compound & method & remark & result \\
\hline
Si_Se in free-standing monolayer 1T-ZrSe2 & HSE06 & depends on the cell's size; not checked against measurements & formation energy when neutral (from diamond-structure Si and solid Se) 4.38 eV \\
Al_ad on the S-terminated surface of free-standing monolayer WSSe (Janus 2H) & rev-vdW-DF2 & depends on the cell's size; not checked against measurements & formation energy when neutral (from fcc Al) 1.93 eV \\
an adatom of Si on free-standing monolayer 1T-PtSe2 & HSE06 & depends on the cell's size; the same atoms are lower as another defect; a hybrid suits the metal reservoir poorly; not checked against measurements & formation energy when neutral (from diamond-structure Si) 1.17 eV \\
Hf adatom on a freestanding 1T-phase HfS2 monolayer & r²SCAN+rVV10 & depends on the cell's size; not checked against measurements & formation energy when neutral (from hcp Hf) 1.65 eV; formation energy when neutral (Hf-rich) 1.65 eV; formation energy when neutral (S-rich) 6.86 eV \\
single-atom Ti adsorbate on free-standing monolayer 2H-WS2 at −2% biaxial strain & rev-vdW-DF2 & the same atoms are lower as another defect; not checked against measurements & formation energy when neutral (from hcp Ti) 3.22 eV \\
Al on Se's site in free-standing monolayer InSe & HSE06 & a lower bound, as the guest's own compounds aren't counted; not checked against measurements & formation energy when neutral (In-rich, with Al from fcc Al) 2.14 eV; formation energy when neutral (Se-rich, with Al from fcc Al) 3.43 eV \\
Ag-for-N substitution in a suspended h-BN monolayer & HSE06 & not checked against measurements & formation energy when neutral (from fcc Ag and N2 gas) 8.63 eV \\
adjacent substitutional niobium (on the molybdenum site) and fluorine (on the sulfur site) in free-standing monolayer 2H-MoS2 & HSE06 & a lower bound, as the guest's own compounds aren't counted; not checked against measurements & formation energy when neutral (Mo-rich, with Nb from bcc Nb and F from F2 gas) -3.87 eV; formation energy when neutral (S-rich, with Nb from bcc Nb and F from F2 gas) -5.33 eV \\
Pd adatom on a freestanding 1T-phase PtS2 monolayer & HSE06 & a hybrid suits the metal reservoir poorly; not checked against measurements & formation energy when neutral (from fcc Pd) 1.25 eV \\
substitutional Se on the S site in a freestanding puckered SnS monolayer & rev-vdW-DF2 & not checked against measurements & formation energy when neutral (from solid Se and α-S) 0.19 eV \\
substitutional Ga on the Sn site in a freestanding puckered SnSe monolayer & HSE06 & a lower bound, as the guest's own compounds aren't counted; not checked against measurements & formation energy when neutral (Sn-rich, with Ga from solid Ga) 0.47 eV; formation energy when neutral (Se-rich, with Ga from solid Ga) -0.31 eV \\
F on Sb's site in free-standing monolayer antimonene (buckled honeycomb) & HSE06 & depends on the cell's size; the same atoms are lower as another defect; not checked against measurements & formation energy when neutral (from F2 gas and solid Sb) -1.49 eV; formation energy when neutral (with Sb from the monolayer itself and the rest from the elements) -1.43 eV \\
CH group replacing one S atom in a suspended 1T-ZrS2 monolayer & r²SCAN+rVV10 & a lower bound, as the guest's own compounds aren't counted; not checked against measurements & formation energy when neutral (Zr-rich, with C from graphite and H from H2 gas) 1.43 eV; formation energy when neutral (S-rich, with C from graphite and H from H2 gas) 4.02 eV \\
substitutional defect S_Te in an unsupported 2H-WTe2 sheet one monolayer thick & HSE06 & not checked against measurements & formation energy when neutral (from α-S and solid Te) -1.03 eV \\
Zn on the Sn site with a neighbouring S vacancy in a free-standing 1T-SnS2 monolayer & rev-vdW-DF2 & a lower bound, as the guest's own compounds aren't counted; not checked against measurements & formation energy when neutral (Sn-rich, with Zn from hcp Zn) 0.68 eV; formation energy when neutral (S-rich, with Zn from hcp Zn) 0.12 eV \\
interstitial Ru inside the layer in free-standing monolayer 2H-WSe2 & rev-vdW-DF2 & the same atoms are lower as another defect; not checked against measurements & formation energy when neutral (from hcp Ru) 4.62 eV \\
adsorbed Ni atom on suspended single-layer penta-PdS2 & r²SCAN+rVV10 & depends on the cell's size; not checked against measurements & formation energy when neutral (from fcc Ni) 1.19 eV \\
Cr_Mo–H_ad defect pair in a free-standing trigonal-prismatic (2H) MoSe2 monolayer & rev-vdW-DF2 & the same atoms are lower as another defect; its spin or shape changed in this method; a lower bound, as the guest's own compounds aren't counted; not checked against measurements & formation energy when neutral (Mo-rich, with Cr from bcc Cr and H from H2 gas) 1.96 eV; formation energy when neutral (Se-rich, with Cr from bcc Cr and H from H2 gas) 0.11 eV \\